Simulation summary

compound & functional & remark & result \\
\hline
glassy (HfO2)0.7(TiO2)0.24(SrO)0.06 & r2SCAN & a learned potential made the glass & static dielectric constant ε_0 21.4 \\
glassy (Al2O3)0.709(La2O3)0.109(SrO)0.182 & r2SCAN+rVV10 & a learned potential made the glass & density ρ 3.791 g/cm3; modulus of elasticity 118 GPa; average cation coordination number 4.99; mean bond distance 2.035 Å; energy of formation -3.32 eV atom⁻¹ \\
amorphous Zr92Hf8 oxide & r2SCAN with HSE06's shift & a learned potential made the glass & calculated E_Tauc 5.05 eV; refractive index n at λ = 633 nm 2.210 \\
amorphous Si42Al30B28 oxynitride with 15% N & r2SCAN & a learned potential made the glass & static dielectric constant ε_0 4.90 \\
melt-quenched amorphous Fe70Zr5Si20P5 & r2SCAN & a learned potential made the glass & density ρ 6.824 g/cm3; mean number of nearest neighbours 12.3; mean bond distance 2.598 Å; energy of formation -0.152 eV atom⁻¹ \\
glassy C72H28 (2.753 g/cc) & r2SCAN+rVV10 & a learned potential made the glass & modulus of elasticity 527 GPa; mean number of nearest neighbours 3.71; mean bond distance 1.502 Å; energy of formation 0.372 eV atom⁻¹; calculated pressure 26 GPa \\
glassy (SiO2)0.901(La2O3)0.055(Ta2O5)0.044 & r2SCAN & a learned potential made the glass & ΔE_f -2.987 eV atom⁻¹ \\
amorphous Si80Mg20 oxide & r2SCAN & a learned potential made the glass & static dielectric constant ε_0 4.91 \\
glassy (SiO2)0.895(Y2O3)0.105 & r2SCAN+rVV10 & a learned potential made the glass & density ρ 2.843 g/cm3; modulus of elasticity 68.5 GPa; average cation coordination number 4.35; mean bond distance 1.791 Å; energy of formation -3.11 eV atom⁻¹ \\
amorphous Si62Sr38 oxynitride with 6% N & r2SCAN with HSE06's shift & a learned potential made the glass & calculated E_Tauc 5.73 eV; refractive index n at λ = 633 nm 1.626 \\
glassy Ge22As43Te35 & r2SCAN+rVV10 & a learned potential made the glass & density ρ 5.251 g/cm3; modulus of elasticity 26.4 GPa; mean number of nearest neighbours 2.87; mean bond distance 2.574 Å; energy of formation 0.0849 eV atom⁻¹ \\
amorphous Si65Ca35 oxynitride with 65% N & r2SCAN with HSE06's shift & a learned potential made the glass & calculated E_Tauc 4.70 eV; refractive index n at λ = 633 nm 1.889 \\
glassy (HfO2)0.551(TiO2)0.326(Al2O3)0.124 & r2SCAN+rVV10 & a learned potential made the glass & density ρ 6.824 g/cm3; modulus of elasticity 146 GPa; average cation coordination number 5.88; mean bond distance 2.013 Å; energy of formation -3.49 eV atom⁻¹ \\
amorphous Hf89Zr11 oxide & r2SCAN with HSE06's shift & a learned potential made the glass & calculated E_Tauc 5.35 eV; refractive index n at λ = 633 nm 2.106 \\
amorphous Sn67Zn19Ge14 oxide & r2SCAN+rVV10 & a learned potential made the glass & density ρ 6.138 g/cm3; modulus of elasticity 112 GPa; average cation coordination number 5.42; mean bond distance 2.027 Å; energy of formation -1.72 eV atom⁻¹ \\
glassy Si0.4Hf0.35Zr0.25O0.858N0.761 & r2SCAN & a learned potential made the glass & static dielectric constant ε_0 16.5 \\
glassy Hf0.83Ba0.17O0.732N0.732 & r2SCAN & a learned potential made the glass & static dielectric constant ε_0 21.2 \\
glassy (ZrO2)0.589(HfO2)0.3(Y2O3)0.111 & r2SCAN+rVV10 & a learned potential made the glass & density ρ 6.453 g/cm3; modulus of elasticity 125 GPa; average cation coordination number 6.39; mean bond distance 2.156 Å; energy of formation -3.72 eV atom⁻¹ \\
amorphous Ge44Sb14Te24Se18 & r2SCAN+rVV10 & a learned potential made the glass & density ρ 5.357 g/cm3; modulus of elasticity 30.8 GPa; mean number of nearest neighbours 3.09; mean bond distance 2.630 Å; energy of formation 0.0180 eV atom⁻¹ \\
glassy (In2O3)0.333(MgO)0.4(ZnO)0.267 & r2SCAN+rVV10 & a learned potential made the glass & density ρ 5.696 g/cm3; modulus of elasticity 109 GPa; average cation coordination number 4.95; mean bond distance 2.087 Å; energy of formation -2.01 eV atom⁻¹ \\
glassy Hf0.51La0.29Sc0.2O1.298N0.305 & r2SCAN & a learned potential made the glass & static dielectric constant ε_0 21.5 \\
glassy Ga18Ge25As27Se30 & r2SCAN+rVV10 & a learned potential made the glass & density ρ 4.940 g/cm3; modulus of elasticity 43.8 GPa; mean number of nearest neighbours 3.33; mean bond distance 2.477 Å; energy of formation -0.176 eV atom⁻¹ \\
glassy Si0.86Ca0.14O1.423N0.291 & r2SCAN & a learned potential made the glass & static dielectric constant ε_0 5.93 \\
glassy (SiO2)0.913(La2O3)0.087 & HSE06 & a learned potential made the glass & calculated gap with tail states 5.87 eV \\